Simulation summary

[r2SCAN+U] LiCrMo2O8 in P-1: hole mass (at 4° from [101]) = 26 m_e
[r2SCAN+rVV10] RaHoAgS3 in C2/m, #12: hole mass (along b) = 0.40 m_e, hole mass (along c) = 0.77 m_e, hole mass (normal to the bc plane) = 16 m_e
[r2SCAN] PrP5O14 in P2_1/c, #14: hole mass (at 7° from c) = 19 m_e, hole mass (along b) = 24 m_e, hole mass (at 7° from the normal to the bc plane) = 43 m_e
[r2SCAN] Li14Mn2Se9 in P-3, #147: hole mass (in the ab plane) = 4.2 m_e, hole mass (along c) = 1.2 m_e
[r2SCAN+rVV10] C14H9Cl3N2OS in P-1, #2: hole mass (at 14° from [1−10]) = 17 m_e, hole mass (at 15° from [110]) = 32 m_e
[r2SCAN+U+rVV10] NiH2P2O6·6H2O in P2_1/c, #14: hole mass (along b) = 8.7 m_e
[r2SCAN+rVV10] Rb2AmCl6 in I4/m, #87: hole mass (in the ab plane) = 6.9 m_e, hole mass (along c) = 1.5 m_e
[r2SCAN] Sr2Ag(PO4)2 in C2/m, #12: hole mass (along b) = 1.5 m_e, hole mass (at 5° from a) = 3.5 m_e, hole mass (at 5° from the normal to the ab plane) = 35 m_e
[r2SCAN] K3Y(AsO4)2 in P-3m1, #164: hole mass (in the ab plane) = 15 m_e, hole mass (along c) = 7.0 m_e
[r2SCAN] Ra2Cu2CmNbO8 in P4/mmm, #123: hole mass (in the ab plane) = 2.9 m_e
[r2SCAN+rVV10] AgH2Cl4 in P-1, #2: hole mass (at 23° from a) = 3.2 m_e, hole mass (at 3° from [1−11]) = 4.9 m_e
[r2SCAN+rVV10] K3ReCl7 in Cm, #8: hole mass (along b) = 16 m_e, hole mass (at 5° from the normal to the bc plane) = 35 m_e
[r2SCAN+rVV10] RbTlY2S4 in P-6m2, #187: hole mass (in the ab plane) = 1.9 m_e, hole mass (along c) = 0.47 m_e
[r2SCAN] Rb6TeO6 in R-3, #148: hole mass (in the ab plane) = 8.3 m_e, hole mass (along c) = 15 m_e
[r2SCAN] Er2SiO4S in Cmce, #64: hole mass (along c) = 0.31 m_e, hole mass (along a) = 1.8 m_e, hole mass (along b) = 36 m_e
[r2SCAN] ScAlCr2S6 in R3: hole mass (in the ab plane) = 3.0 m_e, hole mass (along c) = 0.82 m_e